Computed values

formula  symmetry  system  theory  near-Fermi-level density of states (DOS, window half-width ≈ 0.4 eV) [states/eV per atom]
Ti2PS2  No. 166  -  DFT-r2SCAN  0.431
Ge3Si3C4  C2  Ga substituting for Si (site 3 of 3), 1 in 15  DFT-r2SCAN  0.119